Simulation summary

Q: What does HSE06 give for ScTiSnN [No. 164]?
A: The lowest optical phonon at the zone centre (negative if imaginary) is 67.11 cm⁻¹.

Task: estimate the BLYP result for MgTiIrZn [F-43m].
Answer: lowest optical phonon at the zone centre (negative if imaginary) 95.04 cm⁻¹

Task: estimate the r2SCAN result for NaLi2AgI4 [I-42m].
Answer: lowest optical phonon at the zone centre (negative if imaginary) 35.30 cm⁻¹, mean electronic relative permittivity 3.191, long-wavelength refractive index (mean over directions) 1.786 and birefringence (extraordinary less ordinary index) 0.025

Q: What does PBEsol give for Cs2TeS2 [Cmc21]?
A: The lowest optical phonon at the zone centre (negative if imaginary) is 38.39 cm⁻¹.

Q: What does PET-OMAD-S (machine-learned potential) give for MgHgZnTe$_{3}$ [No. 8]?
A: The lowest optical phonon at the zone centre (negative if imaginary) is 26.68 cm⁻¹, the mean lattice thermal conductivity at 300 K is 1.489 W/(m K) and the mean lattice thermal conductivity at 300 K with a single isotope of each element is 1.501 W/(m K).

Task: estimate the MACE-MPA-0 (machine-learned potential) result for PbGe$_{9}$ [No. 160].
Answer: lowest optical phonon at the zone centre (negative if imaginary) 32.44 cm⁻¹

Task: estimate the PBEsol result for ordered Ge$_{2.5}$Si$_{0.5}$N$_{4}$ [No. 166].
Answer: lowest optical phonon at the zone centre (negative if imaginary) 149.7 cm⁻¹, mean electronic relative permittivity 6.624, mean lattice thermal conductivity at 300 K 48.36 W/(m K), lattice thermal conductivity across the c axis at 300 K 48.01 W/(m K), mean lattice thermal conductivity at 300 K with a single isotope of each element 51.60 W/(m K) and long-wavelength refractive index (mean over directions) 2.574

Task: estimate the r2SCAN result for Mg3Y [Pm-3m].
Answer: lowest optical phonon at the zone centre (negative if imaginary) 160.8 cm⁻¹

Q: What does PET-MAD-S 1.6 (machine-learned potential) give for SrMgAl4 [P6/mmm] (-2% uniaxial strain along [11-20])?
A: The lowest optical phonon at the zone centre (negative if imaginary) is 98.55 cm⁻¹.

Task: estimate the HSE06 result for Sc$_{2}$S [No. 129].
Answer: lowest optical phonon at the zone centre (negative if imaginary) 121.1 cm⁻¹

Task: estimate the PBEsol result for Zr$_{2}$InS$_{4}$ [No. 10].
Answer: lowest optical phonon at the zone centre (negative if imaginary) 30.46 cm⁻¹, electron-phonon coupling constant λ 0.516 and electrons' mean free path at 300 K 3.481 nm

Q: What does PBEsol give for CaTiF6 [Fm-3m]?
A: The lowest optical phonon at the zone centre (negative if imaginary) is 21.14 cm⁻¹, the mean electronic relative permittivity is 2.154, the long-wavelength refractive index (mean over directions) is 1.468 and the birefringence (extraordinary less ordinary index) is 0.000.

Q: What does HISS give for Ag$_{3}$VTe$_{4}$ [No. 215] (+2% biaxial strain in the (110) plane)?
A: The lowest optical phonon at the zone centre (negative if imaginary) is 34.86 cm⁻¹.

Q: What does PBEsol give for CdSnTeO6 [P312]?
A: The lowest optical phonon at the zone centre (negative if imaginary) is 104.1 cm⁻¹.

Task: estimate the PBEsol result for silicon dioxide (SiO$_{2}$) [No. 141].
Answer: lowest optical phonon at the zone centre (negative if imaginary) 337.5 cm⁻¹

Q: What does SevenNet-0 (machine-learned potential) give for ordered Ga$_{0.4}$Al$_{0.6}$As [No. 8] (-2.4% uniaxial strain along [100], other dimensions held)?
A: The lowest optical phonon at the zone centre (negative if imaginary) is 73.65 cm⁻¹.

Q: What does PBEsol give for IrAuCu$_{2}$ [No. 160]?
A: The lowest optical phonon at the zone centre (negative if imaginary) is 53.52 cm⁻¹.

Q: What does EAM (force field) give for Mo$_{2}$PtAg [No. 25]?
A: The lowest optical phonon at the zone centre (negative if imaginary) is 52.72 cm⁻¹.

Task: estimate the PBEsol result for Mg$_{2}$CdZnTe$_{4}$ [No. 8] (-1.5% uniaxial strain along [010]).
Answer: lowest optical phonon at the zone centre (negative if imaginary) 32.03 cm⁻¹, mean electronic relative permittivity 7.012 and long-wavelength refractive index (mean over directions) 2.648

Q: What does PBEsol give for HfNb$_{3}$C$_{2}$P$_{2}$ [No. 156]?
A: The lowest optical phonon at the zone centre (negative if imaginary) is 114.0 cm⁻¹.

Task: estimate the r2SCAN+D3(BJ) result for 1T-tin(IV) selenide [No. 164] (+4.5% uniaxial strain along [11-20], other dimensions held).
Answer: lowest optical phonon at the zone centre (negative if imaginary) 118.1 cm⁻¹

Task: estimate the HSE06+D3(BJ) result for Sc3AsS2Se4 [Cm] (+1.5% uniaxial strain along [010]).
Answer: lowest optical phonon at the zone centre (negative if imaginary) 70.12 cm⁻¹

Task: estimate the PBEsol result for silicon carbide (SiC) [No. 12] (-1.2% uniaxial strain along [100]).
Answer: lowest optical phonon at the zone centre (negative if imaginary) 212.4 cm⁻¹

Q: What does PBEsol give for CsInS$_{2}$ [No. 119]?
A: The lowest optical phonon at the zone centre (negative if imaginary) is 58.69 cm⁻¹, the mean electronic relative permittivity is 5.169, the mean lattice thermal conductivity at 300 K is 2.196 W/(m K), the lattice thermal conductivity across the c axis at 300 K is 2.595 W/(m K), the lattice thermal conductivity along the c axis at 300 K is 1.399 W/(m K) and the mean lattice thermal conductivity at 300 K with a single isotope of each element is 2.203 W/(m K).

Q: What does r2SCAN give for CuScCl$_{4}$ [No. 82] (on the lattice of CuInCl4)?
A: The lowest optical phonon at the zone centre (negative if imaginary) is 58.38 cm⁻¹, the mean electronic relative permittivity is 3.402, the long-wavelength refractive index (mean over directions) is 1.845 and the birefringence (extraordinary less ordinary index) is 0.138.

Task: estimate the r2SCAN result for AgCu [No. 129].
Answer: lowest optical phonon at the zone centre (negative if imaginary) 87.85 cm⁻¹

Task: estimate the PET-OMAD-S (machine-learned potential) result for Rh$_{2}$IrAl$_{3}$ [No. 123].
Answer: lowest optical phonon at the zone centre (negative if imaginary) 101.0 cm⁻¹

Q: What does PBEsol give for Zr$_{3}$Mo$_{2}$ [No. 166]?
A: The lowest optical phonon at the zone centre (negative if imaginary) is 128.3 cm⁻¹, the resistivity from phonons at 300 K (in the basal plane) is 64.06 μΩ cm, the resistivity from phonons at 300 K (along c) is 30.58 μΩ cm, the electron-phonon coupling constant λ is 0.785 and the electrons' mean free path at 300 K is 2.576 nm.

Task: estimate the MACE-MPA-0+D3(BJ) (machine-learned potential) result for Sc2S3 [C2/m].
Answer: lowest optical phonon at the zone centre (negative if imaginary) 80.92 cm⁻¹

Q: What does r2SCAN+rVV10 give for TlNbOBr$_{4}$ [No. 5]?
A: The lowest optical phonon at the zone centre (negative if imaginary) is 30.09 cm⁻¹.

Q: What does SevenNet-0 (machine-learned potential) give for V$_{3}$Mo$_{3}$Ge$_{2}$Si [No. 189]?
A: The lowest optical phonon at the zone centre (negative if imaginary) is 57.59 cm⁻¹.

Task: estimate the PET-OMat-S (machine-learned potential) result for ordered GaAs$_{0.5}$Sb$_{0.5}$ [No. 8] (-3% uniaxial strain along [100]).
Answer: lowest optical phonon at the zone centre (negative if imaginary) 41.80 cm⁻¹